DFT results

According to PBEsol, the (010) surface of AgBi2Se3Cl (P21/m) (4.1 Å film) has an electron affinity χ of 4.0 eV.
According to r2SCAN, a (1 0 0)-oriented surface of MgAg₃ZnGa (P2₁/m) (7.4 Å film) (remark: doubtful) has an electronic density of states near the Fermi level (within about 0.2 eV) of 0.380 states/eV per atom.
At the r2SCAN level, a (0 1 0)-oriented surface of AgSnCrSe₃ (Cmcm) (7.2 Å film) shows a maximum spin magnetic moment on a single atom of 3.058 μB.
At the r2SCAN level, the (010) surface of Cu2SnS3 (Imm2) (22.8 Å film) shows a surface energy per unit area of 0.4 J/m².
According to r2SCAN, Nb₃In (P4/mmm) (remark: doubtful) has a Fermi velocity averaged over the Fermi surface of 3.260 10⁵ m/s.
At the HSE06 level, the (110) surface of NbW2Mo4 (I4mm) (11.1 Å film) shows an electron work function of 4.6 eV.
According to PET-OMAD-S (machine-learned potential), a neutral Se vacancy in Pb7S5Se2 (R-3m) (42-atom cell, from the pure elements) has a defect formation energy of 2.1 eV.
According to PBEsol, BaCo₆As₄ (I4/mmm) has a stiffness matrix element C33 of 156.5 GPa, a stiffness matrix element C44 of 67.47 GPa, a VRH Poisson's ratio of 0.276, a v_L (polycrystal) of 5.178 km s⁻¹, a polycrystalline transverse sound velocity of 2.882 km s⁻¹ and a Θ_D (elastic) of 385.7 K.
At the HISS level, a (112̄0)-oriented surface of MgCd₂HgTe₄ (R3m) (4.6 Å film) shows an ionization potential (IP) of 6.1 eV.
At the PBEsol level, a mercury substitutional on indium in wurtzite InP (P6₃mc) (1 in 24) (remark: doubtful) shows an energy of substitution of 1.3 eV.
At the PBEsol level, Ba₂Zn₂O₂SeTe (P3m1) shows a Θ_D (elastic) of 238.4 K.
At the PBEsol level, a neutral Mn-on-Pd antisite (4-fold site) in Ca2MnPd3As4 (P-4m2) (30-atom cell, from the pure elements) shows a defect formation energy of 1.3 eV.
At the r2SCAN+rVV10 level, VHf2S6 (P-31m) shows a formation enthalpy of -1.6 eV/atom.
According to LDA, a tellurium substitutional on selenium in Cu₂HgGeS₃Se (Cm) (1 in 4) (remark: doubtful: it includes the strain energy of another functional's geometry) has an energy of substitution of 0.6 eV.
According to PBEsol, a (1 0 0)-oriented surface of Cu₂NiAsS₄ (I4̄2m) (7.8 Å film) has a surface energy per unit area of 0.6 J/m².
According to r2SCAN, an indium substitutional on zinc in LaHg₂Zn (Fm3̄m) (1 in 8) (remark: doubtful) has an energy of substitution of -0.5 eV.
According to r2SCAN+rVV10, a sheet of PbSnSe2 (R3m) (1 layer) (remark: doubtful) has an electron affinity χ of 5.0 eV.
According to HSE06, the (110) surface of Y3Cu2Al (P4/mmm) (4.9 Å film) has an electron work function of 3.2 eV.
According to PBEsol, V₂CrMn (Fm3̄m) has a formation enthalpy of -0.2 eV/atom.
At the BEEF-vdW level, TaSn₂Pt₂Se₁₀ (P3̄m1) shows an electronic density of states near the Fermi level (within about 0.4 eV) of 0.225 states/eV per atom.
According to r2SCAN+rVV10, Zr₂CoNi (P2₁/m) has an atomic volume of 16 A^3/atom.
According to PBEsol, a (0 1 0)-oriented surface of Pd₅Au (C2/m) (12.4 Å film) (remark: doubtful) has an electronic density of states near the Fermi level (within about 0.2 eV) of 2.007 states/eV per atom.
At the HSE06 level, a neutral Ge vacancy (site 5 of 8) in Ge8SSe3Te4 (Pm) (32-atom cell) shows a theoretical largest gap near E_F of 0.829 eV and a theoretical energy of the lowest unoccupied state relative to the highest occupied state of 0.000 eV.
At the LDA level, ZrHgS₂ (C2/c) (remark: doubtful: it includes the strain energy of another functional's geometry) shows a formation enthalpy of -1.2 eV/atom.
According to PBEsol, a molybdenum substitutional on titanium in Mg₂TiO₄ (P4₁22) (1 in 4) has a net μ_spin per cell of 1.999 μB and a maximum spin magnetic moment on a single atom of 1.434 μB.
According to PET-OMat-S (machine-learned potential), Nb₃MoRu₂ (Cmmm) has a K_0 of 223 GPa.
At the HSE06 level, a (1 0 0)-oriented surface of NiCu₂Al (I4/mmm) (7.0 Å film) shows an electron work function of 4.4 eV.
At the r2SCAN level, neutral aluminum on the arsenic site (site 3 of 5) in Ga₅Al₂As₅Sb₂ (P1) (28-atom cell, from the pure elements) (remark: doubtful) shows a defect formation energy of 3.1 eV.
At the r2SCAN-L level, a (0 1 0)-oriented surface of CoNiB (Fdd2) (9.2 Å film) (remark: doubtful: it includes the strain energy of another functional's geometry) shows a surface energy per unit area of 2.3 J/m².
At the HSE06 level, Sc₈C₃NS₃ (R3̄m) (remark: doubtful: the average over energy may be far from the value at the Fermi level itself, and can even change the other way) shows an electronic density of states near the Fermi level (within about 0.4 eV) of 0.207 states/eV per atom.
According to rev-vdW-DF2, a cadmium substitutional on silver in Ca₄MgAg (P4/mmm) (1 in 4) (remark: doubtful: it includes the strain energy of another functional's geometry) has an energy of substitution of -0.1 eV.
At the PBEsol level, a neutral nitrogen-site vacancy (3-fold site) in SrN₆ (Fddd) (56-atom cell, N-rich) (remark: doubtful) shows a defect formation energy of 0.9 eV.